| Compound | Symmetry | System | Method | Total spin moment per cell [μB] | Maximum atom-resolved spin moment [μB] |
|---|---|---|---|---|---|
| rhombohedral GeAs2Te4 | R-3m, no. 166 | Ti-on-Ge substitution, 1 of 4 replaced | HLE17 | 1.999 | 1.480 |